Compound, Symmetry, System, Functional, Remark, Ionisation energy [eV]
Zn3S2Se(11-20) surface, #156, film thickness 7.7 Å, HSEsol, -, 6.65
WMoO6, Pm, "sheet, 1 layer", optB86b-vdW, doubtful, 8.87